{"formula": "NbPtCu", "case": "(11-20) film, about 9 Å thick, with Ni for the outermost Cu", "xc": "v2-sregTM", "vacuum work function [eV]": 4.75}